Calculations on antipolar orthorhombic HfO₂ with MACE-MPA-0 (machine-learned potential) yield a total-energy difference E − E_Pca21 of -16.67 meV/atom.
Calculations on t-ZrO₂ with WC (remark: doubtful: it includes the strain energy of another functional's geometry) yield a total-energy difference E − E_Pca21 of 8.24 meV/atom.
With rVV10, we obtain for zirconium selenide (ZrSe₂) (space group No. 137) (remark: doubtful: it includes the strain energy of another functional's geometry) a total-energy difference E − E_Pca21 of 126.5 meV/atom.